{"compound": "amorphous oxide with a metal composition of In:Ga:Zn = 3:1:2", "system": "O atom (bonded to 3 In and 1 Zn; 3.23 Å from the defect) at interstitial H (charge -1; as a hydroxyl; nearest metals In at 2.6 Å, In at 2.7 Å, In at 3.0 Å, In at 3.0 Å and In at 3.1 Å)", "method": "LAK on r²SCAN geometries", "remark": "such values missed their lab check; a learned potential made the glass; the structure isn't a minimum in HSE06; it may ionize in a larger cell; metals trap two of the electrons, and in HSE06 such forms are almost never as stable as charge +1; includes a lasting rearrangement of the glass", "quadrupole coupling C_Q of ¹⁷O [MHz]": 3.08}
{"compound": "hexagonal La2O3", "space_group": "P-3m1", "system": "vacancy of La, charge -2, spin 1/2, about Cs symmetry, nucleus: La with 7 O at 2.33 to 2.78 Å, 2.78 Å from the atom with the most spin", "method": "PBEsol on HSE06 geometries", "remark": "this charge is never the stable one; the state is in doubt; the isotropic part lacks core polarization", "isotropic ¹³⁹La hyperfine coupling a [MHz]": -2.39, "axial ¹³⁹La hyperfine coupling b (A∥ = a + 2b) [MHz]": 5.83}
{"compound": "monocation [Cu(C₂H₃N₃)₂]⁺ in water solution", "system": "linear, singlet, ligand bound by 2 ring N, protonated at ring N ×2; ligand, in any protonation state: 1,2,4-triazole", "method": "ωB97M-V/SMD//B3LYP-D4 with no outer waters", "HOMO energy [eV]": -9.615, "LUMO energy (may be a diffuse state) [eV]": 0.879, "continuum solvation energy [kJ/mol]": -244.2, "dipole moment (about the center of mass) [D]": 5.13}
{"compound": "third transition state of the Ge-Si bond rupture mechanism in the wet etching of SiGe by aqueous HF₂⁻ (cluster model GeF₃-SiH₃)", "system": "3 further explicit waters, etchant at 1 mol/L, associative path; at this point: Ge-Si breaks and H transfer", "method": "ωB97M-V/SMD//B3LYP-D4", "Ge-Si Wiberg bond order (bond to the leaving group)": 0.38, "intrinsic atomic orbital charge on the central Ge [e]": 1.72, "intrinsic atomic orbital charge on the leaving Si [e]": 0.35}
{"compound": "bare Ru(0001) surface", "system": "reaction SiH(NMe2)3 → Si(NMe2)3* + H* (SiH(NMe2)3 = tris(dimethylamino)silane), supercell area 1.01 nm², p_gas = 10 Pa", "method": "transition-state theory on rev-vdW-DF2//r²SCAN+rVV10", "remark": "this method missed its lab check on sticking probabilities; an upper limit; no saddle was found", "log10 of the net rate per site in s⁻¹, ignoring competing reactions (150 °C)": 4.3, "log10 of the net rate per site in s⁻¹, ignoring competing reactions (250 °C)": 4.3, "log10 of the net rate per site in s⁻¹, ignoring competing reactions (350 °C)": 4.2, "log10 of the net rate per site in s⁻¹, ignoring competing reactions (450 °C)": 4.2}
{"compound": "isolated Mo adatom on Co(0001) with 25% In in the top layer", "method": "transition-state theory on RPBE", "remark": "not checked against measurements; the adatom is metastable, as it's lower once it enters or rearranges the surface; the added element's arrangement is assumed", "rate per path of hopping in the easiest direction (25 °C) [s⁻¹]": 0.00052, "rate per path of hopping in the easiest direction (100 °C) [s⁻¹]": 0.72, "rate per path of hopping in the easiest direction (250 °C) [s⁻¹]": 2700, "rate per path of hopping in the easiest direction (400 °C) [s⁻¹]": 260000}
{"compound": "an isolated pair of neutral N and Y atoms", "system": "lowest electronic state found, relative to the separate atoms", "method": "scalar-relativistic Hartree-Fock", "remark": "not checked against measurements", "interaction energy (0.15 Å apart) [eV]": 9091.7, "interaction energy (0.2 Å apart) [eV]": 5310.4, "interaction energy (0.25 Å apart) [eV]": 3437.3, "interaction energy (0.3 Å apart) [eV]": 2283.3, "interaction energy (0.35 Å apart) [eV]": 1560.7, "interaction energy (0.4 Å apart) [eV]": 1099.8}
{"compound": "elementary step SiHI₃* + * → SiI₃* + H* on NbSi₂(101̄2) with Si termination", "method": "harmonic transition-state theory on rev-vdW-DF2", "remark": "this method missed its lab check on barriers; an adsorbate has partly split; the path may rise further; only an estimate, as no saddle converged", "log10 of the forward rate constant in s⁻¹ (200 °C)": 9.1, "log10 of the forward rate constant in s⁻¹ (300 °C)": 9.7, "log10 of the forward rate constant in s⁻¹ (400 °C)": 10.1}
{"compound": "Cl substituting for Co at the coincidence interface of Si-terminated CoSi2(111) with Ta-terminated WC-type TaN(0001)", "system": "area per solute 0.86 nm², supercell with 7:12 surface cells, rotation angle 10.9°, in-plane strains in TaN of -2.2% and -2.2%", "method": "r2SCAN meta-GGA", "remark": "not checked against measurements; an idealized interface, with no sites tried inside the TaN; the conductor would break within itself first", "free-surface segregation energy from a substitutional site in bulk CoSi2 (negative if bound) (solute on the TaN fracture surface) [eV]": -5.21}
{"compound": "In-Ga-O in the amorphous phase (In:Ga at. ratio 1:2)", "system": "In atom (bonded to 5 O and 1 H; to 6 O without the defect; 1.79 Å from the defect) at an O vacancy holding one H (charge -1; as H on metal; the missing O was bonded to 2 In and 1 Ga; nearest metals Ga at 1.5 Å, In at 2.0 Å, In at 2.4 Å, Ga at 3.0 Å and Ga at 3.4 Å)", "method": "r2SCAN meta-GGA", "remark": "not checked against measurements; a learned potential made the glass; metals trap two of the electrons, and in HSE06 such forms are almost never as stable as charge +1; without the cell's charged background, about 0.2 eV higher per unit of positive charge; with the core hole its sign may differ", "initial-state In 1s binding-energy shift (relative to its element's mean in the defect-free film) [eV]": 0.10, "initial-state In 1s binding-energy shift (relative to the same atom without the defect) [eV]": -0.20}
{"compound": "bare Mo(110)", "system": "Mo(CO)6 adsorbed on a full inhibitor layer of CF3COOH (bound by CF3COOH → C2OF3* + O* + ½ H2; 3.9 per nm²), 1.54 nm² cell", "method": "optB88-vdW//r²SCAN+rVV10", "remark": "not checked against measurements", "molecular adsorption energy (negative if bound) [eV]": -0.75}
{"compound": "aqueous equilibrium [Co(H2O)6]³⁺ + C2H4O7P2⁴⁻ ⇌ [Co(C2H4O7P2)(H2O)3]⁻ + 3 H2O", "system": "ligand, in any protonation state: 1-hydroxyethane-1,1-diphosphonate", "method": "PBE0-D3(BJ)/SMD//B3LYP-D4 with no outer waters", "remark": "the same calculation in ωB97M-V/SMD missed its lab check; the method's mean absolute error on like measurements is 8.8 log units; a ligand is largely a radical, so the oxidation state is only formal", "log10 of the binding constant at 25 °C": 67.6}
{"compound": "In₃AlAs₄", "space_group": "P4̄3m", "system": "Crᵢ, ordered alloy, chemical potentials referenced to the elemental phases", "method": "rev-vdW-DF2 with HSE06 band edges", "remark": "a lower state may be missing; not checked against measurements", "formation energy with Fermi level in mid gap [eV]": 1.68, "most stable charge with Fermi level in mid gap [e]": 1}
{"compound": "[WO₂Cl₂(OH)(H₂O)]⁻ dissolved in water", "system": "distorted octahedral structure, 2S + 1 = 1", "method": "ωB97M-V/SMD//B3LYP-D4 with no outer waters", "lowest Wiberg bond order from W to Cl": 0.40, "highest Wiberg bond order from W to Cl": 0.62, "lowest Wiberg bond order from W to oxo": 1.67, "highest Wiberg bond order from W to oxo": 1.69, "Wiberg bond order from W to hydroxide": 0.77, "Wiberg bond order from W to water": 0.18}
{"compound": "amorphous SiO₂ capped with amorphous Al₂O₃", "system": "Si atom (bonded to 4 O at 1.59 to 1.77 Å; 3.3 Å from the defect's centre; 2.0 Å into the amorphous SiO2 from the interface) at an O vacancy (charge +2; 1.2 Å into the amorphous Al2O3 from the interface) in a stack", "method": "r²SCAN ΔSCF on HSE06 geometries", "remark": "atoms' shifts narrowly missed their lab check; one small model of the interface; includes a wider rearrangement of the stack; the frozen core made Si's shifts 12% too large in test molecules", "core-level Si 2p binding-energy shift (relative to the mean line inside the amorphous SiO2 without the defect) [eV]": 2.14}
{"compound": "amorphous Ta₂O₅ (OH density 4.7 nm⁻²) with MoCl₅ dissociatively chemisorbed as MoCl₄* and Cl* (the Mo atom having extracted one surface O in the relaxed product)", "system": "reaction MoOCl4* + H2 → MoHOCl3* + HCl, simulation cell cross-section 1.27 nm²", "method": "HSE06-D3(BJ)//r²SCAN+rVV10", "remark": "not checked against measurements; one patch of a glass that a learned potential made; the precursor's own reaction is doubtful; the reference surface relaxed to a lower form; the slab has a lower form", "activation barrier (from the adsorbed state) [eV]": 1.24, "transition-state energy (relative to the separated reactants) [eV]": 1.10, "reaction energy (from the separated reactants to the adsorbed products) [eV]": 0.71, "reaction energy (from the separated reactants to the separated products) [eV]": 1.14, "desorption energy of the gaseous product [eV]": 0.43}